Within ωB97M-V/SMD//B3LYP-D4, the first transition state in the aqueous oxidation of the Si-Si bond of SiH(OH)2-SiH3 (a cluster model of silicon) by peracetic acid with HF (3 further explicit waters, etchant at 1 mol/L, its parts already together, multistep oxidation; at this point: Si-O forms and H transfer) is found to have a bond order (Wiberg) of the Si–Si linkage to the departing fragment of 0.93, an intrinsic atomic orbital partial charge on the central silicon atom of 1.22 e, an IAO charge on the leaving Si of 0.32 e and a WBI of the forming Si–O bond of 0.25.

Within ωB97M-V/SMD//B3LYP-D4, the second transition state in the aqueous oxidation of the Si-Si bond of SiH(SiH3)(OH)-SiH3 (a cluster model of silicon) by H2O2 with HCl (3 further explicit waters, etchant at 1 mol/L, its parts already together, multistep oxidation; at this point: 2 Si-O bonds form, Si-Si breaks, O-O breaks and H transfer) is found to have a bond order (Wiberg) of the Si–Si linkage to the departing fragment of 0.79, an intrinsic atomic orbital partial charge on the central silicon atom of 0.75 e, an IAO charge on the leaving Si of 0.40 e and a WBI of the forming Si–O bond of 0.05.

Within ωB97M-V/SMD//B3LYP-D4, the Si(SiH3)3-SiH3 silicon model cluster at the second transition state of aqueous ClO⁻ oxidation of its Si-Si bond (3 further explicit waters, etchant at 1 mol/L, multistep oxidation; at this point: Si-O forms, Si-Si breaks and O-Cl breaks) is found to have a bond order (Wiberg) of the Si–Si linkage to the departing fragment of 0.77, an intrinsic atomic orbital partial charge on the central silicon atom of -0.20 e, an IAO charge on the leaving Si of 0.63 e and a WBI of the forming Si–O bond of 0.10.

Within ωB97M-V/SMD//B3LYP-D4, the second transition state in the aqueous oxidation of the Si-Si bond of SiF3-Si(SiH3)(GeH3)2 (a cluster model of SiGe) by HO2⁻ (3 further explicit waters, etchant at 1 mol/L, multistep oxidation; at this point: Si-O forms, Si-Si breaks, O-O breaks and H transfer) is found to have a bond order (Wiberg) of the Si–Si linkage to the departing fragment of 0.57, an intrinsic atomic orbital partial charge on the central silicon atom of 1.81 e and an IAO charge on the leaving Si of -0.13 e.

Within ωB97M-V/SMD//B3LYP-D4, the intermediate in the aqueous oxidation of the Si-Si bond of SiH(OH)2-SiH3 (a cluster model of silicon) by H2O2 with HCl (3 further explicit waters, etchant at 1 mol/L, its parts already together, multistep oxidation; at this point: adduct) is found to have a bond order (Wiberg) of the Si–Si linkage to the departing fragment of 0.91, an intrinsic atomic orbital partial charge on the central silicon atom of 1.20 e and an IAO charge on the leaving Si of 0.33 e.

the first transition state in the aqueous cleavage of the Si-Si bond of Si(OH)F-Si on an edge of a ten-atom cage cut from silicon and capped with H, as on a (100) face (a cluster model of silicon) by water (helped by NH3) (3 further explicit waters, etchant at 1 mol/L, associative path; at this point: Si-O forms and H transfer) was studied in ωB97M-V/SMD//B3LYP-D4, where its bond order (Wiberg) of the Si–Si linkage to the departing fragment equals 0.91, its intrinsic atomic orbital partial charge on the central silicon atom equals 1.15 e, its IAO charge on the leaving Si equals -0.01 e and its WBI of the forming Si–O bond equals 0.26.